DFT results

Within hybrid DFT (HSE06), Ta on Hf's site next to interstitial O in HfZrO4 (space group Pc) (polar orthorhombic phase, Hf and Zr in alternate (001) planes, charge -2, spin 1/2, about C1 symmetry, nucleus: Ta with 8 O at 2.00 to 2.65 Å, part of the defect and with the most spin) (remark: transition-metal guests' couplings missed their lab check; the orbital term is left out, and may be large; the isotropic part lacks core polarization; in a test radical the isotropic part was over 25% off the all-electron value) is found to have an axial ¹⁸¹Ta hyperfine coupling b (A∥ = a + 2b) of 57.2 MHz.
Within DD-PBE0 on HSE06 geometries, Ta in an interstitial position in cubic gallium arsenide (charge +1, spin 1, about C3v symmetry, nucleus: Ta with 4 Ga at 2.52 to 2.70 Å and 6 As at 2.83 to 2.89 Å, part of the defect and with the most spin) (remark: transition-metal guests' couplings missed their lab check; the orbital term is left out, and may be large; the isotropic part lacks core polarization) is found to have an axial ¹⁸¹Ta hyperfine coupling b (A∥ = a + 2b) of -18.0 MHz.
Within PBEsol on HSE06 geometries, a complex of a Ta atom occupying a Hf lattice site and an Y atom occupying a Hf lattice site in monoclinic hafnium oxide (space group P2₁/c, monoclinic) (charge +1, spin 1/2, about C1 symmetry, nucleus: Ta with 7 O at 1.90 to 2.20 Å, part of the defect, 3.71 Å from the atom with the most spin) (remark: transition-metal guests' couplings missed their lab check; the isotropic part lacks core polarization) is found to have an axial ¹⁸¹Ta hyperfine coupling b (A∥ = a + 2b) of 0.08 MHz.
Within PBEsol on HSE06 geometries, Ta in an interstitial position in alpha-alumina (space group R3̄c, rhombohedral) (charge +1, spin 1, about S6 symmetry, nucleus: Ta with 6 O at 2.15 Å and 2 Al at 2.30 Å, part of the defect and with the most spin) (remark: transition-metal guests' couplings missed their lab check; the orbital term is left out, and may be large; the isotropic part lacks core polarization) is found to have an axial ¹⁸¹Ta hyperfine coupling b (A∥ = a + 2b) of -18.4 MHz.
Ga on Zr's site next to Ta on Zr's site in monoclinic ZrO2 (space group P21/c) (charge +1, spin 1/2, about C1 symmetry, nucleus: Ta with 7 O at 1.95 to 2.26 Å, part of the defect, 4.1 Å from the atom with the most spin) was studied in hybrid DFT (HSE06) (remark: transition-metal guests' couplings missed their lab check; a lower, rearranged state exists; the isotropic part lacks core polarization; in a test radical the isotropic part was over 25% off the all-electron value), where its axial ¹⁸¹Ta hyperfine coupling b (A∥ = a + 2b) equals 0.26 MHz.